rhombohedral AuYTe2 (space group R-3m, No. 166) | DFT (PBEsol) | frequency of the lowest Γ-point optical mode (negative values denote imaginary frequencies) 39.53 cm-1
Mg2Cd3S3Se2 (space group R3m), -3% biaxial strain in the (0001) plane | hybrid DFT (HSE06) | cell parameter a 4.046 Å | unit-cell edge length c 52.50 Å | crystallographic density Dx 4.284 g/cm3 | mean nearest-neighbour (NN) spacing 2.515 Å | shortest Se–X distance (X in the first shell) 2.567 Å | longest center-to-vertex distance in the Se coordination polyhedron 2.628 Å
tetragonal Ru2LaAs2 (space group I4/mmm, No. 139) | hybrid DFT (HSE06) | mean atomic volume 18.4 Å3/atom
Zr2Cd (space group I4/mmm) | DFT (r2SCAN) (remark: without LO-TO splitting) | highest-frequency Γ mode without LO–TO splitting 171 cm-1
orthorhombic Hf2BC (space group Amm2, No. 38) | DFT (PBEsol) | mean atomic volume 11.9 Å3/atom
ZrCdGa2 (space group P4/mmm), at 1.5 GPa | hybrid DFT (HSE06) | frequency of the lowest Γ-point optical mode (negative values denote imaginary frequencies) 116.4 cm-1
orthorhombic niobium disilicide (space group Cmcm, No. 63) | hybrid DFT (HSE06) | DOS within ~0.2 eV of EF 0.314 states/eV per atom
orthorhombic RhCoIr2Ba2B4 (space group C222, No. 21) | PET-OMat-S (machine-learned potential) | mean atomic volume 17.4 Å3/atom
VTe2 (space group P-3m1) | rVV10 | frequency of the lowest Γ-point optical mode (negative values denote imaginary frequencies) 97.76 cm-1
rhombohedral AlCdSbSe (space group R3m, No. 160), -1.2% biaxial strain in the (0001) plane | hybrid DFT (HSE06) | theoretical VBM–CBM gap 1.20 eV
Fe2PdPtNi4B4 (space group Amm2) | DFT (r2SCAN) | crystallographic density Dx 9.868 g/cm3 | mean nearest-neighbour (NN) spacing 2.172 Å | cell parameter a 4.400 Å | lattice parameter b 7.339 Å | unit-cell edge length c 7.204 Å | average distance between Pd and its 15 nearest neighbours 2.558 Å
orthorhombic Al2YN3 (space group Imm2, No. 44) | SCAN+rVV10 | E_f -1.61 eV atom⁻¹